DFT results

## CaMgAuSi2 (calcium magnesium gold silicide) [#119]
MACE-MPA-0 (machine-learned potential) results
E_form: -0.47 eV atom⁻¹

## Ba-Sn-Al compound Ba2SnAl [#160], same cell size and shape as Ba2GaAl
TM results
remark: doubtful
electronic DOS in a window of about ±0.2 eV centered on the Fermi energy: 0.841 states/eV per atom
average Fermi velocity: 3.101 10⁵ m/s

## Heusler AlCo2Nb, -1.5% strain along the [001] axis, no transverse cell relaxation
PET-OMat-S (machine-learned potential) results
E_strain: 2.806 meV atom⁻¹
uniaxial tensile stress (negative in compression): -4.555 GPa

## inverse perovskite InSc3N, uniaxial strain ε = +1.5% along [001]
LDA results
calculated Eg: 0.00 eV